Calculated properties

| Formula | Symmetry | Case | Theory | Remark | Result |
|---|---|---|---|---|---|
| the gas-phase protolysis TaH2Cp2F + HF → TaHCp2F2 + H2 | - | - | ωB97M-V//ωB97X-D3(BJ) | - | transmission coefficient κ (Eckart tunneling, highest TS, 100 °C) 1.3; transmission coefficient κ (Eckart tunneling, highest TS, 200 °C) 1.2; transmission coefficient κ (Eckart tunneling, highest TS, 300 °C) 1.1; transmission coefficient κ (Eckart tunneling, highest TS, 400 °C) 1.1 |
| gaseous Mg(NHMe)(NEtMe) | - | name: (ethylmethylamido)(methylamido)magnesium | binary-encounter-Bethe (BEB) theory on G0W0 levels//ωB97X-D3(BJ) | not checked against measurements | total electron-impact ionization cross section at 50 eV 20.0 Å²; total electron-impact ionization cross section at 70 eV 20.8 Å²; total electron-impact ionization cross section at 100 eV 20.0 Å²; total electron-impact ionization cross section at 200 eV 15.6 Å²; total electron-impact ionization cross section at 500 eV 9.01 Å²; total electron-impact ionization cross section at 1000 eV 5.43 Å² |
| bare α-Al2O3(0001) | - | surface Al atom (bonded to 3 O, and to Cl of the adsorbate; 0.7 Å above the adsorbate-free surface's top heavy atom) beside intact adsorbed WOCl4, coverage 0.73 per nm² | HSE06 ΔSCF on r2SCAN+rVV10 geometries | its lab check passed, but had no case like this; partly dissociated, with a bond stretched by over 18%; at best metastable, as a reacted form is lower; a bond of the surface opens | Al 2p3/2 chemical shift referenced to the substrate's own Al 2p3/2 line 0.72 eV |
| gaseous RuI2(CO)2 | - | name: dicarbonyldiiodoruthenium | G0W0@ωB97X-D3(BJ)//ωB97X-D3(BJ) | not checked against measurements | ionisation energy of occupied level 1, counted from the highest, degenerate levels grouped 8.8 eV; ionisation energy of occupied level 2, counted from the highest, degenerate levels grouped 10.0 eV; ionisation energy of occupied level 3, counted from the highest, degenerate levels grouped 10.1 eV; ionisation energy of occupied level 4, counted from the highest, degenerate levels grouped 11.7 eV; ionisation energy of occupied level 5, counted from the highest, degenerate levels grouped 11.8 eV; ionisation energy of occupied level 6, counted from the highest, degenerate levels grouped 12.1 eV |
| reaction Ru(CH3)Cp(CO)2(g) + 23/4 NH3(g) → Ru(s) + 23/4 HCN(g) + 2 CO(g) + 37/4 H2(g) + 1/4 CH4(g) | - | - | r2SCAN+rVV10//rev-vdW-DF2 | this method missed its lab check, putting depositions too far uphill | E_elec(products) − E_elec(reactants) 14.96 eV; thermodynamic driving force as ΔG of reaction at 200 °C, each gas at 1 bar 5.99 eV; thermodynamic driving force as ΔG of reaction at 300 °C, each gas at 1 bar 4.58 eV; thermodynamic driving force as ΔG of reaction at 400 °C, each gas at 1 bar 3.16 eV |
| monoclinic zirconium(IV) oxide | #14 | Mg-on-Zr substitution paired with a N-on-O substitution (MgZr–NO), in its lowest form at each charge | hybrid DFT (HSE06) | the supercell may bias an open shell's anisotropy; not checked against measurements | thermodynamic transition level ε(+2/+1) relative to the valence band maximum at a hydrostatic volumetric strain of -1.5% 2.099 eV; thermodynamic transition level ε(+2/+1) relative to the valence band maximum at a hydrostatic volumetric strain of +1.5% 2.191 eV; ε(+2/+1) − E_VBM at +2% biaxial (001) strain 2.113 eV; (+2/+1) charge transition level above the VBM at -1% strain under uniaxial stress along [100] 2.192 eV; (+2/+1) charge transition level above the VBM at +1% strain under uniaxial stress along [100] 2.085 eV |
| amorphous In-Zn-O with In:Zn = 1:2 | - | O atom (bonded to 3 In and 1 Zn; to 3 In and 2 Zn without the defect; 3.13 Å from the defect) at an O vacancy (charge 0; the missing O was bonded to 2 In and 2 Zn; nearest metals Zn at 2.1 Å, Zn at 2.2 Å, In at 2.3 Å, In at 2.6 Å and Zn at 3.3 Å) | LAK on r2SCAN geometries | such values missed their lab check; a learned potential made the glass | C_Q (e²qQ/h) of ¹⁷O -1.47 MHz |
| fluorinated β-Ga2O3(010), with 2.9 terminal F and 8.7 bridging F per nm² | - | band of the antisymmetric Ga-F stretch of F bonded to two Ga (4 modes per cell), 1.4 nm² cell | r2SCAN+rVV10 | such values missed their lab check in r2SCAN+rVV10; noisy force constants | mean harmonic wavenumber weighted by IR intensity 549 cm-1 |
| bare tetragonal SrTiO3(001), TiO2-ended | - | ordered monolayer of the alcohol C8H18O (R-OH → RO* + H*, R = octyl, H* on a surface anion), 4.95 molecules per nm², 3 per cell | rev-vdW-DF2 | - | gauche defect count of the molecular tails 0 per cell; mean number of adsorbate–substrate bonds 1 per molecule; mean O_ads–Ti_surf bond length 1.84 Å |
| tetragonal TiAlN2 | #141 | V_Ti–S complex, S next to 2 N, one Al atom moved from its own site to a site of Ti | DFT (r2SCAN) | - | smallest ħω of the three localized S modes in a rigid host lattice 47 meV; intermediate ħω of the three localized S modes in a rigid host lattice 52 meV; highest of the three localised-mode energies of sulfur (frozen host) 61 meV |
| monoclinic BiSbTe3 | #10 | Mn-on-Sb substitution (MnSb), an ordered alloy | r2SCAN+rVV10 | - | r_min(Mn–Te), charge state q = -1 2.89 Å; Mn dopant offset from the lattice site at q = -1 0.11 Å |
| decomposition of SiHN(CH3)2* into SiN(CH3)2* and H* over the Mo/Si-terminated (110) facet of MoSi2 in its tetragonal phase | - | - | rev-vdW-DF2 | not checked against measurements | reaction energy relative to isolated adsorbed species, without coadsorbate interactions 0.06 eV |
| amorphous oxide with a metal composition of In:Ga:Zn = 3:1:1 | - | Zn atom (bonded to 4 O; 2.27 Å from the defect) at an O vacancy holding one H (charge -1; as H on metal; the missing O was bonded to 2 In and 2 Zn; nearest metals Zn at 1.7 Å, In at 2.2 Å, Zn at 2.3 Å, In at 2.6 Å and Zn at 3.7 Å) | HSE06 on r2SCAN geometries | such values missed their lab check; a learned potential made the glass; it may ionize in a larger cell; metals trap two of the electrons, and in HSE06 such forms are almost never as stable as charge +1 | QCC C_Q for Zn-67 -27.0 MHz |
| hydrogenated amorphous silicon, with 10% H (modelled as H12Si108) | - | reaction Si-H + H2S → Si-SH + H2 of one molecule with one Si-H bond, at one 1.49 Å bond picked for a low transition state, with the attacked Si bonded to 1 H and 3 Si, and the leaving H to 1 Si | r2SCAN on r2SCAN+rVV10 geometries | barely checked against measurements; a learned potential made the glass; other bonds change too; some cells of the glass have a lower form; probably about 0.2 eV too low, to judge by coupled cluster on molecules | energy of the activated complex relative to the free gas and the bare glass 1.59 eV |
| the aqueous cleavage of the Ge-Ge bond of Ge(GeH3)(OH)F-GeH3 (a cluster model of germanium) by HF2⁻ | - | 3 further explicit waters, etchant at 1 mol/L, associative path | ωB97M-V/C-PCM//B3LYP-D4 | this method missed its lab check | Gibbs energy change ΔG for forming the prereaction complex from the separated reactants at 25 °C 21.7 kJ/mol; free-energy difference at 25 °C (first intermediate, an adduct, minus separated reactants) 16.1 kJ/mol; Gibbs energy of the 2nd intermediate with respect to the infinitely separated reactants at 25 °C (bond ruptured, new group attached to the centre) 116.1 kJ/mol; G_rel of the 3rd TS (H transfer, T = 25 °C, zero at separated reactants) 128.0 kJ/mol; ΔG of the product complex vs. separated reactants (25 °C) -12.6 kJ/mol |
| first intermediate species in the mechanism by which OH⁻ splits the Si–Ge linkage of Si(GeH3)(OH)2–GeH3 (a molecular cluster model of SiGe) in water | - | 4 further explicit waters, etchant at 1 mol/L, associative path; at this point: adduct | ωB97M-V/SMD//B3LYP-D4 | - | WBI(Si–Ge_leaving) 0.67; IAO net charge q(Si) of the central atom 1.32 e; IAO-derived partial atomic charge on the Ge being displaced -0.06 e |